LiAgSe [#129] was studied in r2SCAN meta-GGA, where its average volume per atom equals 19.6 Å3/atom.
NbVP₂S₆ [#5] was studied in r2SCAN+rVV10, where its calculated minimum direct band gap equals 1.29 eV.